Simulation summary

ordered Hg0.25Zn0.75S0.75Te0.25 (R3m, no. 160), +1.6% biaxial strain in the (0001) plane, other dimensions held / PET-MAD-S 1.6 (machine-learned potential) / E_strain: 4.601 meV/atom / average in-plane stress (tensile positive): 1.941 GPa
BeTe (F-43m, no. 216), +2.25% shear strain between [110] and [001] / r2SCAN / E_strain: 1.870 meV/atom / shear stress: 1.174 GPa
CuAu-ordered CuInS2 (P-4m2, no. 115), -1% uniaxial strain along [110] / MS2 / E_strain: 0.299 meV/atom / uniaxial stress (tension positive): -0.397 GPa
Sr3Sc2O6 (I4/mmm), +4.5% shear strain between [100] and [001] / rigid-ion Morse (force field) / E_strain: 3.233 meV/atom / shear stress: 1.488 GPa
PtPd2Au (P4/mmm, no. 123), +2% biaxial strain in the (001) plane / PET-OMat-S (machine-learned potential) / E_strain: 3.570 meV/atom / average in-plane stress (tensile positive): 1.755 GPa
ordered NbMo2.5W2.5 (P2/c, no. 13), +0.5% biaxial strain in the (001) plane / CHGNet 0.3.0 (machine-learned potential) / E_strain: 0.498 meV/atom / average in-plane stress (tensile positive): 1.035 GPa
ordered In0.25Al0.75P (Amm2, no. 38), +2% biaxial strain in the (100) plane / PBEsol / E_strain: 8.488 meV/atom / average in-plane stress (tensile positive): 3.127 GPa
Sr2AuZn (P2_1/m, no. 11), -0.75% biaxial strain in the (001) plane / PET-MAD-S 1.6 (machine-learned potential) / E_strain: 0.565 meV/atom / average in-plane stress (tensile positive): -0.399 GPa
Zr6GaP2 (P-62m, no. 189), -1.5% biaxial strain in the (0001) plane / PET-OMat-S (machine-learned potential) / E_strain: 5.258 meV/atom / average in-plane stress (tensile positive): -2.923 GPa
Zr2SiC (P63/mmc), -0.5% biaxial strain in the (0001) plane / MACE-MPA-0 (machine-learned potential) / E_strain: 0.735 meV/atom / average in-plane stress (tensile positive): -1.461 GPa
TiNiCu4Al2 (Pmmm, no. 47), +2% biaxial strain in the (010) plane / SevenNet-0 (machine-learned potential) (remark: doubtful: it relaxed to a cell whose proportions differ from the given one's by over 8%) / E_strain: 5.285 meV/atom / average in-plane stress (tensile positive): 3.380 GPa
CoPtAl2 (P2_1, no. 4), +1.5% uniaxial strain along [100], other dimensions held / PET-OMat-S (machine-learned potential) / E_strain: 2.389 meV/atom / uniaxial stress (tension positive): 3.676 GPa